Simulation summary

H-covered Si(001)-2×1, strained by −1.5% in its plane, reaction H* + H* → H2(g) (recombinative desorption) at neighbouring atoms of two dimers in one row (Si-H and Si-H), 2.29 nm² cell
functional: ωB97M-V//r²SCAN+rVV10
remark: r2SCAN+rVV10 missed its lab check on barriers
activation barrier: 2.83 eV
reverse barrier (from the adsorbed products): 0.14 eV
overall barrier (largest rise from any state to a later one, desorption included): 2.83 eV